## amorphous Ga-Zn oxide (Ga:Zn = 5:1), O atom (neighbours Ga at 1.82 Å (which has 4 O), Ga at 1.87 Å (4 O), Ga at 2.00 Å (4 O); 2.22 Å from the defect) at an O vacancy (charge +1; the missing O was bonded to 2 Ga and 1 Zn; nearest metals Ga at 1.8 Å, Ga at 2.1 Å, Zn at 2.4 Å, Ga at 2.8 Å and Ga at 3.2 Å)
HSE06 on r2SCAN geometries results
remark: a learned potential made the glass; this form is never the stable one in HSE06
site-projected s spin magnetisation (PAW sphere): 0.012 electrons
atomic p spin population (PAW sphere): 0.055 electrons

## amorphous In-Zn oxide (In:Zn = 1:2), O atom (neighbours Zn at 2.00 Å (which has 4 O), Zn at 2.06 Å (5 O), In at 2.13 Å (5 O), In at 2.19 Å (6 O); H at 2.25 Å; 2.24 Å from the defect) at interstitial H (charge 0; as H on metal; nearest metals Zn at 1.8 Å, Zn at 1.8 Å, Zn at 1.9 Å, Zn at 2.8 Å and In at 3.2 Å)
LAK on r2SCAN geometries results
remark: a learned potential made the glass; this form is never the stable one in HSE06
site-projected s spin magnetisation (PAW sphere): 0.005 electrons
atomic p spin population (PAW sphere): 0.094 electrons